First-principles data

Compound; Space group; Theory; Theoretical E_g(surface, semilocal) [eV]
tetragonal ordered Cu2Cd0.5Zn0.5GeS4; P-42m; a search for surface states (r2SCAN); 0.75